Calculated properties

compound & case & functional & remark & minimum bond distance r$_{min}$(Co–Si) [Å] & longest Co–Si bond [Å] & Co–O bond length to the adsorbate [Å] \\
\hline
bare CoSi$_{2}$(111) slab whose topmost trilayer is Si–Co–Si & surface Co atom (bonded to 7 Si, and to O of the adsorbate; 0.6 Å below the adsorbate-free surface's top heavy atom) beside reacted H2O2 (split into OH (on Si) and OH (on Co and Si)), coverage 0.91 per nm² & r2SCAN+rVV10 & other products may be lower & 2.28 & 2.36 & 2.11 \\